Relaxed structures from a DFT study of W substituting for Ni at the coincidence interface of NiAl(110) with N-terminated wurtzite AlN(000-1)

They can include metastable forms and reference structures, such as a clean host or a free molecule. Learned potentials proposed many of the starting structures, and made any amorphous part.

A periodic cell (Al98N44Ni53W), relaxed in r2SCAN with the first 38 atoms held:
196
Lattice="0 8.0993 0 -11.4542 0 0 0.2327 -0.3445 24.4566" pbc="T T T"
N -10.831 3.317 20.547
N -6.683 7.758 20.545
N -9.78 0.406 20.621
N -1.451 1.138 20.65
N -4.585 1.871 20.622
N -7.696 2.583 20.568
N -2.509 4.079 20.589
N -5.62 4.825 20.615
N -8.712 5.543 20.612
N -0.382 6.274 20.596
N -3.549 7.023 20.559
Al -2.155 5.847 21.09
Al -3.206 0.655 21.216
Al -6.334 1.389 21.159
Al -9.443 2.183 21.192
Al -1.115 2.923 21.241
Al -10.458 5.036 21.162
Al -5.301 6.611 21.161
Al -0.059 -0.08 21.291
Al -4.247 3.633 21.283
Al -7.349 4.309 21.256
Al -8.4 7.311 21.261
Ni -6.362 7.704 23.45
Ni -9.267 3.592 23.529
Ni -3.523 7.71 23.565
Al -10.706 1.596 23.739
Al -7.821 1.606 23.709
Al -4.938 1.633 23.685
Al -2.098 1.623 23.724
Ni -6.432 3.643 23.675
Ni -0.684 3.629 23.657
Ni -3.584 3.658 23.727
Al -7.819 5.661 23.746
Ni -9.199 7.661 23.707
Ni -0.631 7.693 23.741
Al -10.674 5.668 23.791
Al -4.978 5.652 23.759
Al -2.094 5.662 23.805
Al -10.906 3.969 1.221
Al -8.069 3.968 1.223
Al -8.016 8.023 1.22
Al -5.2 8.037 1.18
Al -2.352 8.032 1.231
Ni -9.471 1.924 1.26
Ni -0.906 1.947 1.281
Ni -6.614 1.971 1.261
Ni -3.775 1.974 1.29
Al -5.203 3.981 1.264
Al -2.328 3.983 1.254
Ni -9.458 6 1.325
Ni -6.626 5.986 1.328
Ni -3.784 6.01 1.297
Ni -0.886 6.006 1.302
Al -10.902 8.02 1.265
Ni -6.599 8.019 3.239
Al -10.925 1.942 3.267
Al -8.046 1.94 3.264
Al -5.172 1.944 3.272
Al -2.332 1.944 3.281
Ni -9.492 3.965 3.251
Ni -6.617 3.972 3.297
Ni -3.741 3.971 3.314
Ni -0.897 3.96 3.267
Al -10.926 5.987 3.32
Al -8.052 5.991 3.319
Al -5.178 5.994 3.309
Al -2.315 5.991 3.317
Ni -9.481 8.014 3.284
Ni -3.752 8.019 3.253
Ni -0.909 8.02 3.269
Ni -9.508 1.918 5.239
Ni -6.577 1.93 5.234
Ni -3.725 1.94 5.315
Ni -0.921 1.929 5.273
Al -10.933 3.962 5.308
Al -8.067 3.958 5.28
Al -5.175 3.956 5.312
Ni -9.506 5.988 5.347
Ni -6.597 5.957 5.326
Ni -3.739 5.97 5.333
Al -10.933 7.999 5.293
Al -8.031 7.998 5.273
Al -5.165 8.002 5.282
Al -2.32 7.999 5.32
Al -2.304 3.964 5.353
Ni -0.892 5.985 5.406
Al -10.917 1.946 7.243
Al -8.021 1.929 7.169
Ni -3.752 -0.094 7.326
Al -5.178 1.941 7.307
Ni -9.468 3.955 7.289
Ni -6.641 3.966 7.302
Al -8.038 5.985 7.314
Ni -9.49 7.981 7.276
Ni -6.573 7.986 7.28
Ni -0.863 -0.098 7.361
Al -2.341 1.929 7.39
Ni -0.906 3.936 7.432
Ni -3.787 3.968 7.357
Al -10.898 5.915 7.436
Al -5.178 5.989 7.361
Al -2.318 5.973 7.407
Ni -9.405 1.886 9.081
Al -7.994 0.03 9.229
Ni -6.705 2.039 9.198
Al -2.291 7.948 9.34
Al -5.233 -0.03 9.35
Ni -10.726 3.932 9.44
Al -8.185 3.958 9.38
Al -5.315 4.029 9.353
Al -2.46 4.005 9.422
Ni -9.341 6.084 9.407
Ni -6.663 6.087 9.385
Al -10.749 7.93 9.388
Ni -3.867 1.967 9.461
Ni -0.818 5.89 9.497
Ni -3.797 6.027 9.486
W -0.753 1.965 9.554
Ni -3.678 -0.016 11.194
Ni -0.7 0.028 11.249
Al -10.125 2.256 11.223
Al -5.733 1.924 11.295
Ni -0.912 3.7 11.278
Ni -4.062 3.886 11.336
Ni -6.822 4.38 11.285
Al -10.704 5.476 11.281
Al -8.058 6.509 11.315
Al -2.264 5.975 11.415
Al -5.204 6.19 11.38
Al -2.524 1.991 11.608
N -9.526 2.173 13.011
N -8.365 7.264 13.042
N -3.176 0.788 13.134
N -6.271 1.465 13.076
N -0.107 -0.046 13.179
N -1.217 2.927 13.185
N -7.374 4.387 13.191
N -10.51 5.177 13.165
N -5.286 6.59 13.234
N -4.235 3.667 13.293
N -2.178 5.896 13.297
Al -9.799 0.377 13.609
Al -7.731 2.626 13.605
Al -10.889 3.393 13.696
Al -6.65 7.807 13.68
Al -1.4 1.133 13.808
Al -4.572 1.925 13.809
Al -2.527 4.142 13.813
Al -5.639 4.814 13.78
Al -8.742 5.539 13.77
Al -0.431 6.348 13.797
Al -3.544 7.109 13.754
N -9.776 0.392 15.546
N -7.718 2.597 15.553
N -10.83 3.349 15.599
N -8.748 5.554 15.642
N -6.677 7.782 15.591
N -1.451 1.144 15.674
N -4.582 1.874 15.677
N -2.497 4.098 15.703
N -5.629 4.821 15.672
N -0.407 6.295 15.684
N -3.544 7.064 15.659
Al -0.053 -0.042 16.224
Al -6.345 1.43 16.199
Al -9.447 2.144 16.164
Al -1.118 2.908 16.233
Al -4.25 3.645 16.245
Al -7.374 4.35 16.199
Al -10.487 5.101 16.227
Al -2.164 5.862 16.24
Al -5.3 6.59 16.201
Al -8.414 7.321 16.193
Al -3.199 0.705 16.262
N -0.07 -0.018 18.123
N -3.2 0.727 18.146
N -6.334 1.448 18.096
N -9.451 2.167 18.071
N -1.122 2.916 18.12
N -4.257 3.658 18.133
N -7.375 4.379 18.102
N -10.481 5.118 18.119
N -2.162 5.874 18.138
N -5.302 6.605 18.1
N -8.425 7.335 18.091
Al -9.785 0.424 18.716
Al -1.449 1.165 18.738
Al -4.591 1.906 18.713
Al -7.714 2.626 18.674
Al -10.828 3.353 18.669
Al -2.508 4.101 18.695
Al -5.633 4.843 18.705
Al -8.733 5.576 18.702
Al -0.399 6.318 18.693
Al -3.555 7.06 18.673
Al -6.682 7.788 18.661

A periodic cell (Al98N44Ni53W), relaxed in r2SCAN with the first 38 atoms held:
196
Lattice="0 8.0993 0 -11.4542 0 0 0.2327 -0.3445 24.4566" pbc="T T T"
N -10.831 3.317 20.547
N -6.683 7.758 20.545
N -9.78 0.406 20.621
N -1.451 1.138 20.65
N -4.585 1.871 20.622
N -7.696 2.583 20.568
N -2.509 4.079 20.589
N -5.62 4.825 20.615
N -8.712 5.543 20.612
N -0.382 6.274 20.596
N -3.549 7.023 20.559
Al -2.155 5.847 21.09
Al -3.206 0.655 21.216
Al -6.334 1.389 21.159
Al -9.443 2.183 21.192
Al -1.115 2.923 21.241
Al -10.458 5.036 21.162
Al -5.301 6.611 21.161
Al -0.059 -0.08 21.291
Al -4.247 3.633 21.283
Al -7.349 4.309 21.256
Al -8.4 7.311 21.261
Ni -6.362 7.704 23.45
Ni -9.267 3.592 23.529
Ni -3.523 7.71 23.565
Al -10.706 1.596 23.739
Al -7.821 1.606 23.709
Al -4.938 1.633 23.685
Al -2.098 1.623 23.724
Ni -6.432 3.643 23.675
Ni -0.684 3.629 23.657
Ni -3.584 3.658 23.727
Al -7.819 5.661 23.746
Ni -9.199 7.661 23.707
Ni -0.631 7.693 23.741
Al -10.674 5.668 23.791
Al -4.978 5.652 23.759
Al -2.094 5.662 23.805
Al -10.907 3.977 1.221
Al -8.071 3.977 1.222
Al -8.018 8.035 1.218
Al -5.2 8.049 1.177
Al -2.352 8.044 1.233
Ni -9.478 1.933 1.267
Ni -6.613 1.982 1.263
Ni -3.768 1.985 1.297
Ni -0.909 1.957 1.297
Al -5.205 3.991 1.262
Al -2.329 3.992 1.253
Ni -9.456 6.008 1.316
Ni -6.629 5.998 1.324
Ni -3.79 6.021 1.292
Ni -0.885 6.013 1.288
Al -10.905 8.033 1.267
Ni -6.6 8.052 3.233
Al -10.935 1.971 3.287
Al -8.052 1.968 3.265
Al -5.174 1.971 3.272
Al -2.325 1.973 3.307
Ni -9.493 3.992 3.252
Ni -6.618 3.994 3.293
Ni -3.748 3.997 3.308
Ni -0.901 4 3.266
Al -10.92 6.018 3.302
Al -8.048 6.021 3.312
Al -5.183 6.023 3.306
Al -2.33 6.021 3.296
Ni -9.485 8.047 3.284
Ni -3.756 8.049 3.254
Ni -0.913 8.044 3.278
Ni -6.585 1.974 5.232
Al -8.026 -0.059 5.265
Al -5.174 -0.058 5.288
Al -10.933 -0.045 5.295
Al -2.335 -0.048 5.325
Ni -9.504 1.971 5.251
Ni -3.752 1.981 5.315
Al -10.935 3.999 5.301
Al -8.065 4.003 5.28
Al -5.183 3.998 5.316
Al -2.314 3.997 5.348
Ni -9.497 6.038 5.326
Ni -6.596 5.999 5.323
Ni -3.739 6.012 5.331
Ni -0.914 6.034 5.314
Ni -0.92 1.973 5.366
Al -8.02 1.975 7.169
Ni -6.588 -0.074 7.291
Ni -9.463 -0.042 7.261
Ni -3.779 -0.018 7.35
Al -10.938 2.009 7.326
Al -5.2 1.983 7.317
Ni -9.473 3.977 7.287
Ni -6.651 4.014 7.319
Al -10.856 6.002 7.321
Al -8.047 6.027 7.32
Ni -0.872 -0.053 7.36
Al -2.337 1.976 7.401
Ni -3.795 3.983 7.358
Ni -0.9 4.004 7.411
Al -5.182 6.027 7.361
Al -2.351 6.028 7.377
Ni -9.38 1.922 9.09
Ni -6.726 2.065 9.203
Al -8.008 0.052 9.256
Al -10.77 0.006 9.351
Al -5.253 -0.022 9.369
Al -2.294 0.008 9.355
Ni -0.786 1.945 9.433
Ni -10.742 3.928 9.422
Al -2.463 3.901 9.416
Al -8.208 3.996 9.394
Al -5.309 4.039 9.362
Ni -9.397 6.12 9.441
Ni -6.681 6.092 9.393
Ni -3.914 1.962 9.47
W -0.776 5.916 9.493
Ni -3.77 6.064 9.468
Ni -3.683 -0.041 11.225
Al -10.319 2.196 11.191
Ni -0.934 3.691 11.241
Ni -0.679 -0.128 11.253
Al -5.762 1.926 11.296
Ni -4.042 3.811 11.341
Ni -6.823 4.351 11.288
Al -8.036 6.497 11.328
Al -10.622 5.352 11.373
Al -5.197 6.133 11.377
Al -2.413 1.915 11.5
Al -2.327 5.87 11.479
N -9.552 2.153 12.975
N -8.362 7.248 13.047
N -3.169 0.752 13.119
N -6.274 1.447 13.072
N -0.106 -0.05 13.176
N -1.193 2.89 13.156
N -7.372 4.369 13.197
N -10.489 5.15 13.228
N -5.287 6.569 13.23
N -4.233 3.652 13.299
N -2.183 5.869 13.342
Al -9.799 0.371 13.603
Al -7.751 2.606 13.584
Al -10.88 3.359 13.707
Al -6.646 7.792 13.681
Al -1.406 1.114 13.803
Al -4.56 1.903 13.788
Al -2.515 4.099 13.807
Al -5.636 4.792 13.788
Al -8.725 5.526 13.793
Al -0.43 6.335 13.799
Al -3.547 7.086 13.772
N -9.774 0.379 15.545
N -7.722 2.583 15.543
N -10.83 3.33 15.609
N -6.675 7.769 15.591
N -1.454 1.129 15.671
N -4.579 1.858 15.664
N -2.489 4.073 15.701
N -5.627 4.807 15.678
N -8.739 5.543 15.659
N -0.405 6.285 15.686
N -3.548 7.05 15.671
Al -0.053 -0.052 16.222
Al -6.343 1.42 16.189
Al -9.446 2.129 16.167
Al -1.116 2.888 16.241
Al -4.246 3.626 16.238
Al -7.371 4.332 16.203
Al -10.485 5.088 16.225
Al -2.162 5.844 16.232
Al -5.302 6.576 16.207
Al -8.412 7.312 16.197
Al -3.201 0.692 16.262
N -0.07 -0.024 18.123
N -3.201 0.72 18.147
N -6.332 1.442 18.09
N -9.45 2.159 18.073
N -1.121 2.906 18.125
N -4.256 3.649 18.13
N -7.373 4.369 18.105
N -10.481 5.111 18.119
N -2.161 5.865 18.135
N -5.303 6.597 18.105
N -8.424 7.33 18.094
Al -9.785 0.418 18.716
Al -1.449 1.157 18.739
Al -4.591 1.899 18.712
Al -7.712 2.618 18.674
Al -10.826 3.347 18.669
Al -2.508 4.093 18.694
Al -5.632 4.834 18.704
Al -8.732 5.569 18.7
Al -0.399 6.311 18.69
Al -3.554 7.052 18.67
Al -6.682 7.783 18.66

A periodic cell (Al98N44Ni53W), relaxed in r2SCAN with the first 38 atoms held:
196
Lattice="0 8.0993 0 -11.4542 0 0 0.2327 -0.3445 24.4566" pbc="T T T"
N -10.831 3.317 20.547
N -6.683 7.758 20.545
N -9.78 0.406 20.621
N -1.451 1.138 20.65
N -4.585 1.871 20.622
N -7.696 2.583 20.568
N -2.509 4.079 20.589
N -5.62 4.825 20.615
N -8.712 5.543 20.612
N -0.382 6.274 20.596
N -3.549 7.023 20.559
Al -2.155 5.847 21.09
Al -3.206 0.655 21.216
Al -6.334 1.389 21.159
Al -9.443 2.183 21.192
Al -1.115 2.923 21.241
Al -10.458 5.036 21.162
Al -5.301 6.611 21.161
Al -0.059 -0.08 21.291
Al -4.247 3.633 21.283
Al -7.349 4.309 21.256
Al -8.4 7.311 21.261
Ni -6.362 7.704 23.45
Ni -9.267 3.592 23.529
Ni -3.523 7.71 23.565
Al -10.706 1.596 23.739
Al -7.821 1.606 23.709
Al -4.938 1.633 23.685
Al -2.098 1.623 23.724
Ni -6.432 3.643 23.675
Ni -0.684 3.629 23.657
Ni -3.584 3.658 23.727
Al -7.819 5.661 23.746
Ni -9.199 7.661 23.707
Ni -0.631 7.693 23.741
Al -10.674 5.668 23.791
Al -4.978 5.652 23.759
Al -2.094 5.662 23.805
Al -10.909 3.973 1.219
Al -8.072 3.973 1.222
Al -2.333 3.987 1.25
Al -8.018 8.03 1.218
Al -5.208 8.043 1.175
Al -2.358 8.038 1.229
Ni -9.477 1.928 1.266
Ni -0.911 1.949 1.292
Ni -6.616 1.977 1.259
Ni -3.777 1.979 1.288
Al -5.209 3.987 1.258
Ni -9.458 6.004 1.321
Ni -6.632 5.992 1.324
Ni -3.794 6.016 1.292
Ni -0.887 6.012 1.296
Al -10.905 8.026 1.263
Ni -6.605 8.04 3.244
Ni -3.775 8.037 3.246
Al -10.936 1.955 3.268
Al -8.047 1.957 3.26
Al -5.183 1.96 3.268
Al -2.342 1.959 3.281
Ni -9.492 3.974 3.254
Ni -6.615 3.987 3.294
Ni -3.762 3.985 3.302
Ni -0.911 3.977 3.267
Al -10.926 6.004 3.303
Al -8.05 6.008 3.315
Al -5.189 6.012 3.306
Al -2.34 6.007 3.293
Ni -9.478 8.032 3.28
Ni -0.92 8.026 3.274
Ni -9.509 1.955 5.223
Ni -6.585 1.962 5.239
Al -10.941 -0.065 5.286
Al -8.036 -0.073 5.275
Al -5.177 -0.07 5.296
Al -2.35 -0.063 5.309
Ni -3.751 1.965 5.3
Ni -0.938 1.957 5.288
Al -10.946 3.991 5.294
Al -8.058 3.989 5.271
Al -5.173 3.986 5.32
Al -2.337 3.99 5.332
Ni -9.504 6.019 5.323
Ni -6.597 5.988 5.329
Ni -3.754 6.007 5.325
Ni -0.928 6.025 5.318
Al -8.042 1.961 7.172
Ni -9.502 -0.051 7.261
Ni -6.588 -0.091 7.301
Ni -0.914 -0.037 7.312
Al -10.958 1.963 7.262
Al -5.188 1.967 7.309
Ni -9.474 3.986 7.264
Ni -6.626 3.993 7.303
Al -10.927 6.016 7.345
Al -8.065 6.02 7.321
Ni -3.757 -0.047 7.363
Al -2.347 1.966 7.392
Ni -3.776 3.988 7.398
Ni -0.932 4.007 7.379
Al -5.181 6.012 7.373
Al -2.335 6.017 7.39
Ni -9.429 1.971 9.112
Al -8.053 0.025 9.238
Ni -6.718 2.014 9.183
Al -10.816 -0.079 9.328
Al -2.281 -0.086 9.365
Al -5.253 -0.046 9.369
Ni -3.916 1.945 9.45
W -10.898 3.909 9.36
Al -2.381 3.92 9.429
Al -8.104 3.988 9.358
Al -5.305 4.026 9.371
Ni -6.697 6.098 9.393
Ni -0.83 1.839 9.451
Ni -9.473 6.005 9.46
Ni -3.757 6.017 9.475
Ni -0.835 5.994 9.467
Ni -3.681 -0.069 11.211
Ni -0.62 -0.149 11.293
Al -5.737 1.951 11.287
Al -10.285 2.088 11.278
Ni -0.859 3.583 11.274
Ni -3.985 3.84 11.32
Ni -6.82 4.375 11.306
Al -8.07 6.495 11.316
Al -10.787 5.537 11.414
Al -2.269 5.893 11.419
Al -5.194 6.119 11.363
Al -2.47 1.904 11.475
N -9.528 2.137 13.027
N -8.356 7.248 13.047
N -3.154 0.762 13.105
N -6.257 1.454 13.063
N -0.092 -0.043 13.197
N -1.177 2.909 13.22
N -7.371 4.373 13.198
N -10.504 5.194 13.248
N -5.272 6.574 13.212
N -4.223 3.659 13.284
N -2.164 5.875 13.304
Al -9.781 0.359 13.643
Al -7.732 2.607 13.597
Al -10.868 3.388 13.711
Al -6.634 7.795 13.667
Al -1.4 1.138 13.807
Al -4.547 1.912 13.785
Al -2.506 4.112 13.805
Al -5.627 4.798 13.781
Al -8.727 5.534 13.794
Al -0.436 6.351 13.841
Al -3.53 7.088 13.751
N -9.768 0.377 15.569
N -7.709 2.586 15.551
N -10.816 3.341 15.618
N -6.667 7.772 15.582
N -1.447 1.133 15.678
N -4.57 1.863 15.66
N -2.489 4.088 15.703
N -5.62 4.812 15.671
N -8.732 5.547 15.662
N -0.409 6.295 15.713
N -3.539 7.054 15.656
Al -0.051 -0.044 16.241
Al -6.333 1.421 16.189
Al -9.438 2.136 16.172
Al -1.11 2.899 16.233
Al -4.24 3.632 16.238
Al -7.363 4.337 16.203
Al -10.478 5.095 16.232
Al -2.165 5.851 16.247
Al -5.293 6.581 16.2
Al -8.4 7.312 16.204
Al -3.193 0.695 16.26
N -0.067 -0.019 18.135
N -3.198 0.721 18.145
N -6.327 1.443 18.09
N -9.445 2.162 18.077
N -1.119 2.911 18.122
N -4.253 3.651 18.13
N -7.368 4.372 18.105
N -10.477 5.116 18.125
N -2.162 5.869 18.144
N -5.298 6.599 18.1
N -8.417 7.331 18.098
Al -9.78 0.421 18.718
Al -1.447 1.163 18.739
Al -4.588 1.901 18.712
Al -7.708 2.62 18.674
Al -10.824 3.35 18.668
Al -2.505 4.095 18.695
Al -5.628 4.837 18.704
Al -8.727 5.57 18.703
Al -0.397 6.314 18.693
Al -3.553 7.056 18.674
Al -6.676 7.784 18.662

A periodic cell (Al98N44Ni53W), relaxed in r2SCAN with the first 38 atoms held:
196
Lattice="0 8.0993 0 -11.4542 0 0 0.2327 -0.3445 24.4566" pbc="T T T"
N -10.831 3.317 20.547
N -6.683 7.758 20.545
N -9.78 0.406 20.621
N -1.451 1.138 20.65
N -4.585 1.871 20.622
N -7.696 2.583 20.568
N -2.509 4.079 20.589
N -5.62 4.825 20.615
N -8.712 5.543 20.612
N -0.382 6.274 20.596
N -3.549 7.023 20.559
Al -2.155 5.847 21.09
Al -3.206 0.655 21.216
Al -6.334 1.389 21.159
Al -9.443 2.183 21.192
Al -1.115 2.923 21.241
Al -10.458 5.036 21.162
Al -5.301 6.611 21.161
Al -0.059 -0.08 21.291
Al -4.247 3.633 21.283
Al -7.349 4.309 21.256
Al -8.4 7.311 21.261
Ni -6.362 7.704 23.45
Ni -9.267 3.592 23.529
Ni -3.523 7.71 23.565
Al -10.706 1.596 23.739
Al -7.821 1.606 23.709
Al -4.938 1.633 23.685
Al -2.098 1.623 23.724
Ni -6.432 3.643 23.675
Ni -0.684 3.629 23.657
Ni -3.584 3.658 23.727
Al -7.819 5.661 23.746
Ni -9.199 7.661 23.707
Ni -0.631 7.693 23.741
Al -10.674 5.668 23.791
Al -4.978 5.652 23.759
Al -2.094 5.662 23.805
Al -10.912 3.971 1.218
Al -8.071 3.972 1.221
Al -8.017 8.029 1.216
Al -5.207 8.042 1.176
Al -2.361 8.037 1.227
Ni -9.475 1.929 1.258
Ni -0.921 1.949 1.291
Ni -6.611 1.977 1.264
Ni -3.781 1.978 1.295
Al -5.207 3.985 1.264
Al -2.337 3.984 1.253
Ni -9.458 6.004 1.317
Ni -6.631 5.99 1.325
Ni -3.793 6.014 1.284
Ni -0.891 6.008 1.294
Al -10.908 8.026 1.261
Ni -9.496 3.972 3.24
Ni -6.598 8.032 3.239
Ni -3.774 8.023 3.239
Al -10.939 1.954 3.26
Al -8.051 1.953 3.257
Al -5.175 1.955 3.291
Al -2.353 1.954 3.302
Ni -6.614 3.983 3.3
Ni -3.759 3.985 3.311
Ni -0.92 3.972 3.267
Al -10.93 5.999 3.298
Al -8.058 6.002 3.312
Al -5.189 6.005 3.308
Al -2.334 6.003 3.299
Ni -9.483 8.031 3.268
Ni -0.93 8.029 3.263
Ni -9.519 1.942 5.223
Ni -6.608 1.95 5.239
Al -10.938 -0.073 5.261
Al -5.175 -0.073 5.3
Al -2.352 -0.068 5.312
Ni -0.921 1.95 5.289
Al -10.944 3.982 5.281
Al -8.086 3.979 5.268
Al -5.183 3.97 5.333
Ni -9.526 6.009 5.331
Ni -6.611 5.973 5.324
Ni -3.744 5.988 5.313
Ni -0.912 6.018 5.341
Al -8.049 8.014 5.257
Ni -3.746 1.963 5.384
Al -2.318 3.977 5.356
Ni -9.522 -0.079 7.248
Al -8.058 1.948 7.167
Ni -6.643 -0.084 7.271
Ni -0.857 -0.042 7.286
Al -10.942 1.976 7.269
Al -5.22 1.966 7.325
Ni -9.508 3.963 7.266
Ni -6.703 3.974 7.299
Al -8.09 6.006 7.314
Al -5.24 6.004 7.33
Ni -3.757 -0.056 7.389
Al -2.331 1.954 7.399
Ni -3.764 3.976 7.416
Ni -0.855 3.954 7.397
Al -10.909 5.958 7.4
Al -2.265 6.003 7.366
Ni -9.443 1.928 9.071
Al -8.084 0.049 9.23
Ni -6.772 2.047 9.224
Al -10.822 -0.061 9.335
Al -5.353 0.016 9.368
Al -2.144 -0.032 9.371
Ni -0.768 1.91 9.387
Ni -3.928 1.967 9.444
Ni -10.796 3.908 9.417
Al -2.263 3.894 9.425
Al -8.261 3.982 9.377
Al -5.397 4.005 9.367
Ni -9.453 6.098 9.438
Ni -6.759 6.092 9.39
W -3.765 6.041 9.468
Ni -0.767 5.956 9.498
Ni -3.677 -0.072 11.167
Al -10.275 2.153 11.212
Ni -0.59 0.104 11.303
Al -5.753 2.002 11.314
Ni -0.862 3.511 11.315
Ni -4.002 3.864 11.305
Ni -6.928 4.386 11.302
Al -10.708 5.325 11.311
Al -8.124 6.555 11.323
Al -2.173 5.889 11.447
Al -5.282 6.121 11.432
Al -2.502 1.88 11.47
N -9.519 2.16 12.997
N -3.164 0.771 13.103
N -6.255 1.462 13.076
N -8.358 7.271 13.063
N -0.09 -0.039 13.199
N -1.164 2.93 13.222
N -7.358 4.376 13.216
N -10.481 5.174 13.19
N -4.217 3.657 13.278
N -2.145 5.886 13.309
N -5.281 6.576 13.252
Al -9.784 0.386 13.626
Al -7.732 2.613 13.602
Al -10.85 3.384 13.71
Al -3.525 7.098 13.748
Al -6.639 7.807 13.688
Al -1.398 1.146 13.795
Al -4.544 1.916 13.794
Al -2.501 4.121 13.806
Al -5.621 4.791 13.802
Al -8.72 5.541 13.784
Al -0.402 6.346 13.81
N -9.765 0.39 15.56
N -7.708 2.591 15.556
N -10.81 3.346 15.616
N -6.665 7.779 15.596
N -1.446 1.139 15.669
N -4.567 1.867 15.668
N -2.486 4.091 15.701
N -5.614 4.811 15.685
N -8.732 5.553 15.655
N -0.392 6.293 15.693
N -3.532 7.057 15.653
Al -0.047 -0.041 16.225
Al -6.331 1.428 16.196
Al -9.434 2.14 16.176
Al -1.106 2.902 16.23
Al -4.234 3.634 16.247
Al -7.363 4.342 16.204
Al -10.473 5.098 16.234
Al -2.152 5.856 16.237
Al -5.288 6.585 16.2
Al -8.403 7.32 16.2
Al -3.188 0.698 16.26
N -0.066 -0.018 18.125
N -3.195 0.723 18.145
N -6.325 1.447 18.095
N -9.443 2.165 18.079
N -1.116 2.913 18.119
N -4.249 3.653 18.135
N -7.368 4.376 18.106
N -10.475 5.118 18.125
N -2.156 5.871 18.137
N -5.295 6.602 18.101
N -8.418 7.334 18.097
Al -9.78 0.422 18.717
Al -1.444 1.164 18.737
Al -4.585 1.902 18.714
Al -7.707 2.623 18.675
Al -10.823 3.351 18.669
Al -2.501 4.098 18.694
Al -5.626 4.84 18.703
Al -8.726 5.574 18.703
Al -0.394 6.317 18.692
Al -3.549 7.057 18.672
Al -6.675 7.786 18.66
